| formula | space group | theory | remark | result |
|---|---|---|---|---|
| alumina (Al₂O₃) | Pnnm | DFT-r2SCAN | - | electron density of states mass 0.46 m_e; effective density of conduction states at 300 K 7.8e+18 per cm³; distance to the next conduction band 1.49 eV; hole mass 2.4 m_e; hole density of states mass 9.9 m_e; effective density of valence states at 300 K 7.8e+20 per cm³ |
| Mo6AlGe | Pm-3 | DFT-r2SCAN | - | permittivity at 633 nm (ε1) 5.0; permittivity at 633 nm (ε2) 32 |
| bismuth magnesium gallium oxide BiMgGa₂O₆ | C2/c | DFT-r2SCAN | - | electron mass (along b) 0.84 m_e; electron mass (at 15° from [101]) 1.4 m_e; electron mass (at 17° from [10−1]) 2.1 m_e |
| yttrium palladium germanide Y₂PdGe₃ | Fmmm | DFT-r2SCAN | - | plasma frequency 3.23 eV; rms Fermi velocity 4.31 ×10⁵ m/s; resistivity times mean free path 21.6 ×10⁻¹⁶ Ω m²; lowest plasma frequency 2.82 eV; highest plasma frequency 3.57 eV; resistivity times mean free path along best axis 18.1 ×10⁻¹⁶ Ω m² |
| BaMgAuSn2 | I-4m2 | DFT-r2SCAN | - | electrons per atom (filled shells, Sn 5p) 3.6; band centre from the Fermi level (filled shells, Sn 5p) -2.38 eV |
| lithium terbium telluride LiTbTe₂ | P-3m1 | r2SCAN+rVV10 | - | formation energy -1.53 eV per atom |
| Rh5Ge2As | Pbam | DFT-r2SCAN | - | volume 14.4 Å³ per atom |
| Y3Mg3IrCuZn | P-6 | DFT-r2SCAN | - | states at Fermi level with spin-orbit coupling 0.84 per eV per atom; cohesive energy with spin-orbit coupling 3.66 eV/atom |
| potassium lithium titanium sulfide KLiTiS₃ | C2/c | DFT-r2SCAN | - | electrons per atom (filled shells, K 3p) 6.0; band centre from the valence band top (filled shells, K 3p) -13.14 eV; electrons per atom (filled shells, Ti 3d) 2.6; electrons per atom (filled shells, S 3p) 4.9; band centre from the valence band top (filled shells, S 3p) -2.14 eV |
| Ba-La-Pd-Sn compound BaLaPd₄Sn₂ | P-6m2 | DFT-r2SCAN | - | states at the Fermi level 0.62 per eV per atom |
| magnesium iron iodide MgFe₂I₈ | C2/m | r2SCAN+U+rVV10 | - | formation energy -0.48 eV per atom |
| V-Ni-Al compound VNiAl | Cmcm | DFT-r2SCAN | - | magnetic moment 0.00 μB per atom |
| Ta-Fe-Ru compound Ta₃FeRu₄ | Pmmm | DFT-r2SCAN | - | magnetic moment 0.00 μB per atom |
| YPt4Al3 | R-3m | DFT-r2SCAN | metallic, and in good metals electrons carry most of the heat | bulk over shear modulus 2.16; longitudinal sound speed 4.52 km/s; transverse sound speed 2.42 km/s; mean sound speed 2.70 km/s; Debye temperature 314 K; minimum lattice thermal conductivity 0.79 W/(m K) |
| BaRu₂Xe₅F₂₂ | Fmmm | r2SCAN shifted to the HSE06 gap | - | onset of direct absorption at 1 per μm 3.59 eV; calculated onset above band gap 0.23 eV; onset of direct absorption at 10 per μm 5.06 eV; direct absorption at 589 nm 0.00 per μm; efficiency of an ideal solar cell 0.5 μm thick by direct absorption 0.8 % |
| Ti-Ni-Pt compound TiNi₂Pt₉ | P4/mmm | DFT-r2SCAN | - | largest spin moment within a sphere 1.02 μB |